Relaxed structures from a DFT study of these cases:
- Nb in place of one Ir atom 0.6 Å below the Si-terminated IrSi(011) surface; axes b < a < c
- Nb in place of one Ir atom 0.8 Å below the Si-terminated IrSi(011) surface; axes b < a < c
- Nb in place of one Ir atom 3.5 Å below the Si-terminated IrSi(011) surface; axes b < a < c

They can include metastable forms, forms that only their symmetry keeps from distorting, and reference structures, such as a clean host or a free molecule. Many lattices were held, and may come from another functional. Learned potentials proposed many of the starting structures, and made any amorphous part.

A slab (31 Ir, 1 Nb and 32 Si atoms), relaxed in rev-vdW-DF2 with the first 20 atoms held:
64
Lattice="9.0045 0 0 -2.1388 8.7468 0 0 0 24.1" pbc="T T F"
Si 1.628 0.965 5.5
Si 7.384 2.563 5.5
Si 5.061 5.339 5.5
Si 1.812 6.936 5.5
Ir 3.87 0.513 6.288
Ir 8.356 0.492 6.288
Ir 2.784 4.865 6.288
Ir 7.303 4.887 6.288
Ir 0.675 2.987 6.55
Ir 5.194 3.008 6.55
Ir -0.377 7.381 6.55
Ir 4.108 7.36 6.55
Si 6.166 0.937 7.338
Si 2.918 2.535 7.338
Si 0.594 5.311 7.338
Si 6.351 6.908 7.338
Si 2.835 0.018 8.418
Si 8.591 1.615 8.418
Si 6.268 4.391 8.418
Si 3.02 5.989 8.418
Ir -0.499 3.937 9.226
Ir 4.001 3.905 9.228
Ir -1.562 8.28 9.219
Ir 2.94 8.299 9.242
Ir 5.33 6.399 9.443
Ir 1.88 2.032 9.453
Ir 6.411 2.048 9.455
Ir 0.831 6.418 9.473
Si 5.26 8.724 10.211
Si 4.122 1.582 10.277
Si 1.811 4.34 10.277
Si -1.447 5.957 10.291
Si 0.829 0.623 11.35
Si 7.512 3.425 11.347
Si 4.258 5.025 11.336
Si 1.869 7.802 11.342
Ir 4.129 7.376 12.018
Ir 5.235 2.953 12.122
Ir 0.725 2.949 12.176
Ir -0.338 7.301 12.218
Ir 7.623 1.078 12.318
Ir 3.099 1.079 12.409
Ir 2.101 5.409 12.412
Ir 6.525 5.455 12.431
Si 5.367 0.645 13.154
Si -0.193 4.975 13.169
Si 6.415 7.774 13.196
Si 3.082 3.4 13.311
Si 3.205 6.824 14.17
Si -0.27 2.329 14.312
Si 5.46 3.975 14.325
Si -0.041 8.445 14.358
Ir 6.494 1.837 15.016
Ir 0.945 6.22 14.997
Ir 2.04 2.061 15.065
Ir 4.34 0.043 15.209
Ir 7.697 4.451 15.171
Ir 5.358 6.272 15.205
Ir 8.89 0.051 15.306
Nb 3.351 4.658 15.706
Si 4.302 2.339 15.912
Si 0.85 3.943 15.944
Si -1.244 6.745 15.873
Si 4.424 8.327 15.901

A slab (31 Ir, 1 Nb and 32 Si atoms), relaxed in rev-vdW-DF2 with the first 20 atoms held:
64
Lattice="9.0045 0 0 -2.1388 8.7468 0 0 0 24.1" pbc="T T F"
Si 1.628 0.965 5.5
Si 7.384 2.563 5.5
Si 5.061 5.339 5.5
Si 1.812 6.936 5.5
Ir 3.87 0.513 6.288
Ir 8.356 0.492 6.288
Ir 2.784 4.865 6.288
Ir 7.303 4.887 6.288
Ir 0.675 2.987 6.55
Ir 5.194 3.008 6.55
Ir -0.377 7.381 6.55
Ir 4.108 7.36 6.55
Si 6.166 0.937 7.338
Si 2.918 2.535 7.338
Si 0.594 5.311 7.338
Si 6.351 6.908 7.338
Si 2.835 0.018 8.418
Si 8.591 1.615 8.418
Si 6.268 4.391 8.418
Si 3.02 5.989 8.418
Ir -0.488 3.931 9.237
Ir 3.984 3.927 9.231
Ir -1.565 8.294 9.207
Ir 2.957 8.294 9.246
Ir 0.805 6.444 9.443
Ir 5.339 6.395 9.423
Ir 1.902 2.035 9.455
Ir 6.39 2.071 9.451
Si 5.273 8.737 10.214
Si 4.128 1.579 10.284
Si 1.801 4.381 10.315
Si -1.444 5.969 10.274
Si 7.506 3.389 11.34
Si 1.876 7.716 11.336
Si 0.856 0.559 11.361
Si 4.266 4.952 11.369
Ir 4.161 7.323 11.952
Ir 0.747 2.925 12.126
Ir 5.284 2.902 12.237
Ir 7.679 1.027 12.343
Ir -0.306 7.246 12.287
Ir 3.131 1.017 12.404
Ir 6.531 5.442 12.39
Ir 2.094 5.406 12.578
Si 5.409 0.555 13.101
Si -0.243 4.895 13.148
Si 3.048 3.286 13.222
Si 6.402 7.717 13.269
Si 3.487 6.755 14.165
Si -0.186 2.394 14.327
Si 5.655 4.082 14.392
Si -0.108 8.415 14.389
Ir 6.491 1.885 14.926
Ir 2.135 1.936 15.109
Nb 1.11 6.29 15.128
Ir 3.337 4.511 15.229
Ir 5.57 6.327 15.243
Ir 2.253 8.683 15.17
Ir 8.853 0.17 15.333
Ir -1.028 4.481 15.334
Si 4.362 2.395 15.855
Si 4.457 8.357 15.93
Si -1.233 6.846 15.953
Si 1.121 3.807 16.091

A slab (31 Ir, 1 Nb and 32 Si atoms), relaxed in rev-vdW-DF2 with the first 20 atoms held:
64
Lattice="9.0045 0 0 -2.1388 8.7468 0 0 0 24.1" pbc="T T F"
Si 1.628 0.965 5.5
Si 7.384 2.563 5.5
Si 5.061 5.339 5.5
Si 1.812 6.936 5.5
Ir 3.87 0.513 6.288
Ir 8.356 0.492 6.288
Ir 2.784 4.865 6.288
Ir 7.303 4.887 6.288
Ir 0.675 2.987 6.55
Ir 5.194 3.008 6.55
Ir -0.377 7.381 6.55
Ir 4.108 7.36 6.55
Si 6.166 0.937 7.338
Si 2.918 2.535 7.338
Si 0.594 5.311 7.338
Si 6.351 6.908 7.338
Si 2.835 0.018 8.418
Si 8.591 1.615 8.418
Si 6.268 4.391 8.418
Si 3.02 5.989 8.418
Ir 2.952 8.308 9.133
Ir -0.479 3.925 9.231
Ir 3.993 3.918 9.23
Ir -1.591 8.281 9.176
Ir 5.306 6.412 9.437
Ir 6.43 2.067 9.465
Ir 0.848 6.423 9.485
Ir 1.933 1.991 9.564
Si 4.216 1.573 10.276
Si 1.798 4.329 10.268
Si -1.441 5.955 10.282
Si 5.193 8.698 10.265
Si 0.695 0.644 11.262
Si 4.305 5.03 11.333
Si 2.057 7.855 11.327
Si 7.552 3.441 11.383
Ir -0.302 7.478 12.14
Ir 5.183 2.981 12.231
Ir 4.295 7.275 12.234
Ir 0.853 2.931 12.278
Ir 2 5.562 12.308
Ir 7.642 1.143 12.356
Ir 6.654 5.442 12.423
Nb 2.996 1.125 12.522
Si 5.45 0.587 13.148
Si 6.509 7.778 13.205
Si 3.072 3.658 13.265
Si -0.169 5.033 13.291
Si -0.243 2.344 14.399
Si 5.617 4.016 14.398
Si 3.181 6.645 14.37
Si -0.044 8.222 14.443
Ir 2.095 1.922 14.936
Ir 6.518 1.82 15.062
Ir 5.511 6.323 15.053
Ir 4.319 0.021 15.154
Ir 0.962 6.179 15.209
Ir 8.94 0.063 15.31
Ir 3.377 4.429 15.445
Ir 7.832 4.369 15.368
Si 4.47 8.307 15.828
Si 4.344 2.323 15.85
Si 1.084 3.897 15.953
Si -1.273 6.7 15.984
